{"formula": "In4N2PSb", "sg": "Amm2", "case": "As substituting for Sb, 1 in 4", "xc": "r2SCAN", "density of states within about 0.4 eV of the Fermi level [states/eV per atom]": 0.133}
{"formula": "ZnNiMg4", "sg": "Fmmm", "case": "Sn dopant on a Zn site, 1 of 4 replaced", "xc": "HSE06", "density of states within about 0.4 eV of the Fermi level [states/eV per atom]": 0.309}